Calculated properties

[PBE] SrCl2, (010) film, about 13 Å thick: calculated min. direct gap = 5.066 eV
[PBEsol] ordered NaCl₀.₈Br₀.₂ (space group R3̄m), (112̄0)-oriented surface, slab thickness = 6.0 Å: calculated min. direct gap = 3.813 eV